bare (111)-oriented copper surface, C atom (bonded to O and 2 Co; one of 2 alike) of intact adsorbed Co2(CO)8, adsorbed at a surface density of 1.14 × 10¹⁴ per cm² | RPBE ΔSCF on r2SCAN+rVV10 geometries (remark: its lab check passed, but had no case like this; at best metastable, as a reacted form is lower) | C 1s binding energy (referenced to the Fermi level, calibrated to one measured line) 285.81 eV
bare (0001)-oriented cobalt surface, C atom (bonded to H, 2 C and Ru; C-C 1.50 to 1.54 Å, C-Ru 2.15 Å; one of 2 alike) of intact adsorbed (benzene)(1,3-cyclohexadiene)ruthenium, adsorbed at a surface density of 1.19 × 10¹⁴ per cm² | r2SCAN ΔSCF on r2SCAN+rVV10 geometries (remark: its lab check passed, but had no case like this; partly dissociated, with a bond stretched by over 18%) | C 1s binding energy (referenced to the Fermi level, calibrated to one measured line) 283.74 eV